{"compound": "Al2AsN", "space_group": "P4/mmm", "system": "-1.5% strain applied along the [100] axis", "method": "r²SCAN", "lowest optical phonon at the zone centre (negative if imaginary) [cm⁻¹]": -342.6}
{"compound": "EuSiN2", "space_group": "P3m1", "method": "PET-OMat-S (machine-learned potential)", "remark": "without LO-TO splitting", "highest zone-center phonon [cm⁻¹]": 979}